Computed values

r²SCAN+rVV10 predicts that a Ta atom occupying a Cd lattice site in ordered Mg<sub>0.75</sub>Cd<sub>0.25</sub>Te (space group #215) (ordered alloy) has a nearest-neighbor Ta-Te distance (charge state +3) of 2.61 angstrom, a displacement of Ta from the lattice site in charge state +3 of 0.02 angstrom, a nearest-neighbor Ta-Te distance (charge state 0) of 2.79 angstrom and a displacement of Ta from the lattice site in charge state 0 of 0.09 angstrom.